Simulation summary

Within EAM (force field), Au7Ag6 (R-3m) is found to have a minimum optical phonon frequency ω_min at the Γ point (imaginary modes negative) of 24.90 cm⁻¹. Within DFT (PBEsol), VRuNiGa (I-4m2) is found to have a minimum optical phonon frequency ω_min at the Γ point (imaginary modes negative) of 151.0 cm⁻¹. Ba4SSe3 (R-3m) was studied in PET-MAD-S 1.6 (machine-learned potential), where its minimum optical phonon frequency ω_min at the Γ point (imaginary modes negative) equals 48.65 cm⁻¹. Within EAM (force field), Mo3Ag (Cmmm) is found to have a minimum optical phonon frequency ω_min at the Γ point (imaginary modes negative) of 58.96 cm⁻¹. Within PET-MAD-S 1.6 (machine-learned potential), Sn3Sb2Se6 (P-31m) is found to have a minimum optical phonon frequency ω_min at the Γ point (imaginary modes negative) of -60.58 cm⁻¹. Pd2CuSn4 (R-3m) was studied in DFT (PBEsol), where its minimum optical phonon frequency ω_min at the Γ point (imaginary modes negative) equals 52.99 cm⁻¹. BaMnN3 (Cmcm) was studied in MACE-MPA-0 (machine-learned potential), where its minimum optical phonon frequency ω_min at the Γ point (imaginary modes negative) equals 66.33 cm⁻¹. CsGeSbBr6 (P312) was studied in PET-MAD-S 1.6 (machine-learned potential), where its minimum optical phonon frequency ω_min at the Γ point (imaginary modes negative) equals -43.72 cm⁻¹. BaRh2In (P63/mmc) was studied in PET-OMat-S (machine-learned potential), where its minimum optical phonon frequency ω_min at the Γ point (imaginary modes negative) equals 22.62 cm⁻¹. Within MACE-MPA-0 (machine-learned potential), Sc5Pd4Al (P4/mmm) is found to have a minimum optical phonon frequency ω_min at the Γ point (imaginary modes negative) of 51.08 cm⁻¹. Ag5Cu3 (I4mm) was studied in EAM (force field), where its minimum optical phonon frequency ω_min at the Γ point (imaginary modes negative) equals 86.04 cm⁻¹. Within DFT (PBEsol), Fe10Si (C2/m) is found to have a minimum optical phonon frequency ω_min at the Γ point (imaginary modes negative) of 172.0 cm⁻¹. FePd2Ni5 (I4/mmm) was studied in MACE-MPA-0 (machine-learned potential), where its minimum optical phonon frequency ω_min at the Γ point (imaginary modes negative) equals 119.9 cm⁻¹. Within PET-OMat-S (machine-learned potential), CoPt4Zn (P4/mmm) is found to have a minimum optical phonon frequency ω_min at the Γ point (imaginary modes negative) of 56.20 cm⁻¹. CaCo4Sn6 (I-42m) was studied in DFT (PBEsol), where its minimum optical phonon frequency ω_min at the Γ point (imaginary modes negative) equals 62.95 cm⁻¹. Within DFT (PBEsol), Ca5PdAu4 (P4/mmm) is found to have a minimum optical phonon frequency ω_min at the Γ point (imaginary modes negative) of 32.74 cm⁻¹. Within PET-MAD-S 1.6 (machine-learned potential), RhZn8 (I4/mmm) (remark: doubtful: it relaxed to a cell whose proportions differ from the given one's by over 8%) is found to have a minimum optical phonon frequency ω_min at the Γ point (imaginary modes negative) of 58.82 cm⁻¹. InTaO3 (C2/m) was studied in DFT (PBEsol), where its minimum optical phonon frequency ω_min at the Γ point (imaginary modes negative) equals 12.92 cm⁻¹. SrFe2NAs (Cmcm) was studied in PET-OMat-S (machine-learned potential), where its minimum optical phonon frequency ω_min at the Γ point (imaginary modes negative) equals 117.2 cm⁻¹. IrPd3As8 (R-3) was studied in PET-MAD-S 1.6 (machine-learned potential), where its minimum optical phonon frequency ω_min at the Γ point (imaginary modes negative) equals 93.46 cm⁻¹. Within DFT (PBEsol), AuCu2In4 (C2/m) is found to have a minimum optical phonon frequency ω_min at the Γ point (imaginary modes negative) of 63.72 cm⁻¹. Zr2Ti3Ni2 (C2/m) was studied in PET-OMat-S (machine-learned potential), where its minimum optical phonon frequency ω_min at the Γ point (imaginary modes negative) equals 82.21 cm⁻¹. Within MACE-MPA-0 (machine-learned potential), WNi2 (P6/mmm) is found to have a minimum optical phonon frequency ω_min at the Γ point (imaginary modes negative) of 104.4 cm⁻¹. K2VCl3F (Immm) was studied in PET-OMat-S+D3(BJ) (machine-learned potential) (remark: not the ground state), where its minimum optical phonon frequency ω_min at the Γ point (imaginary modes negative) equals 59.99 cm⁻¹.